CuMnOSe (Pc) by r²SCAN+rVV10 → E_form -1.1 eV per atom
Fe₃Pd₂Pt (Cmmm) by r2SCAN meta-GGA → volume 14 Å³/atom
Sr₂ZnGeS₅ (C2/c) by r2SCAN meta-GGA → magnetic moment 0.0 μB per atom
Ag₃Sn₆As (R3m) by r2SCAN meta-GGA → E_form 0.2 eV per atom
double perovskite Ca₂CrOsO₆ by r2SCAN meta-GGA → D_calc 6.25 g/cc, ΔE vs. competing phases -34 meV/atom, cohesive energy 5.70 eV per atom
MnZrGeN3 (C2) by r2SCAN meta-GGA → largest atomic magnetic moment 3.75 Bohr magnetons, saturation magnetic polarisation Js 0.00 T, absolute DOS spin polarization at EF 16 %, energy of the lowest non-ferromagnetic order relative to the ferromagnetic state -280 meV per magnetic atom
SrAlC₂ (R-3m) by r2SCAN meta-GGA → D_calc 3.64 g/cc, ΔE vs. competing phases 113 meV/atom, cohesive energy 5.24 eV per atom
YScZrO5 (P21/c) by r2SCAN meta-GGA → theoretical Eg (direct) 4.56 eV
NbVAs₂ (P2₁/m), (101) surface by r2SCAN meta-GGA → vacuum work function 4.8 eV
AcThFe₄Ge₄ (C2/m) by r2SCAN meta-GGA → magnetic moment 0.0 μB per atom
Fe₂(S₂)(SO₄)₂·22H₂O (P-1), (001) surface by r²SCAN+rVV10 → γ_surf 0.3 J m⁻²
LaSbS₄ (P-1), non-spin-polarized by r²SCAN+rVV10 → volume 24 Å³/atom
BaSnRuO₅ (Pbam) by HSE06 hybrid DFT → largest atomic magnetic moment 1.15 Bohr magnetons, saturation magnetic polarisation Js 0.00 T, energy of the lowest non-ferromagnetic order relative to the ferromagnetic state -53 meV per magnetic atom
Ag₂Cd (Cmcm), non-spin-polarized by r2SCAN meta-GGA → volume 18 Å³/atom
Ti₄CN₃ (R-3m) by r2SCAN meta-GGA → bulk elastic modulus 288 GPa
Ir2WTe6 (P21/m) by r²SCAN+rVV10 → volume 25 Å³/atom
Ni₄Pd₄CuCd (P4/mmm) by r2SCAN meta-GGA → D_calc 10.45 g/cc, cohesive energy 4.06 eV per atom, DOS at EF 0.536 per eV per atom
MnCuBi (P4/nmm) by r2SCAN meta-GGA → magnetic moment 0.0 μB per atom
TiWMn₂ (Fm-3m), (331) surface, non-spin-polarized by r2SCAN meta-GGA → γ_surf 3.5 J m⁻²
TiVO3 (R3c) by r²SCAN+U → volume 10 Å³/atom
BaCrMoTe4 (P-1) by r2SCAN meta-GGA → D_calc 6.03 g/cc, ΔE vs. competing phases 89 meV/atom, cohesive energy 3.68 eV per atom, DOS at EF 0.22 per eV per atom
In2Al (Immm) by r2SCAN meta-GGA → magnetic moment 0.0 μB per atom
TiMnH (P4/nmm) by r2SCAN meta-GGA → largest atomic magnetic moment 3.42 Bohr magnetons, saturation magnetic polarisation Js 0.00 T, absolute DOS spin polarization at EF 0.00 %, energy of the lowest non-ferromagnetic order relative to the ferromagnetic state -209 meV per magnetic atom
CoGe (Pnma) by r2SCAN meta-GGA → D_calc 8.36 g/cc, cohesive energy 4.39 eV per atom; vs experimental value: CoGe (Ni3Sn4 type, C2/m): density = 8.24 g/cm³ (pycnometric)
K₂SnO₃ (Pnma), gap: HSE06, wavelength: 589, thickness: 500 by r2SCAN meta-GGA → theoretical Kane energy at the minimum direct band gap 0.64 eV
Nb₄Fe₂Ge (Cmmm) by DFT (PBEsol) (remark: the magnetic order is undecided) → largest atomic magnetic moment 1.35 Bohr magnetons, saturation magnetic polarisation Js 0.26 T, absolute DOS spin polarization at EF 7 %, energy of the lowest non-ferromagnetic order relative to the ferromagnetic state 1 meV per magnetic atom
zinc-blende ZnTe by HSE06+D3 → magnetic moment 0.0 μB per atom
SrBiRuO₆ (P312) by HSE06 hybrid DFT → largest atomic magnetic moment 1.59 Bohr magnetons, saturation magnetic polarisation Js 0.00 T, energy of the lowest non-ferromagnetic order relative to the ferromagnetic state -31 meV per magnetic atom
Zn3Sb2 (R3m) by the learned potential PET-MAD, at its own relaxed structure and not DFT's → volume V after geometry optimisation with a machine-learned force field 24.85 Å³/atom, MLFF-predicted E_form after MLFF relaxation -0.027 eV per atom, formation energy with respect to competing phases, with relaxations and energies from the same ML interatomic potential 41 meV/atom; vs experimental value: Zn3Sb2 (phase not stated): formation enthalpy = -0.0632 eV/atom (298 K)
Sr₂TaP₂ (P4₂/mnm) by r2SCAN meta-GGA → volume 27 Å³/atom
SnW2O7 (P2/c) by HSE06 hybrid DFT → E_form -1.9 eV per atom
SnV₂O₅ (Cc) by r²SCAN+U+rVV10 → theoretical Eg (direct) 1.46 eV